Calculated properties

Within rev-vdW-DF2, Mo(CO)6 adsorbed on the Mo(111) surface (remark: this method missed its lab check on binding energies) is found to have a ΔG of adsorption at 200 °C and a pressure of 10 Pa, harmonic adsorbate model of -2.92 eV, a ΔG of adsorption at 300 °C and a pressure of 10 Pa, harmonic adsorbate model of -2.59 eV and a ΔG of adsorption at 400 °C and a pressure of 10 Pa, harmonic adsorbate model of -2.26 eV.